Simulation summary

* anatase hafnium(IV) oxide: r²SCAN+rVV10 (remark: doubtful: it includes the strain energy of another functional's geometry) energy relative to the fluorite phase -16.23 meV/atom
* cotunnite-type calcium difluoride: PET-MAD-S 1.6+D3(BJ) (machine-learned potential) energy relative to the fluorite phase 25.40 meV/atom
* CeO₂ (ceric oxide) [P4₂/mnm]: DFT (r2SCAN) energy relative to the fluorite phase 167.4 meV/atom
* polar orthorhombic zirconium(IV) oxide: DFT (PBE) energy relative to the fluorite phase -47.18 meV/atom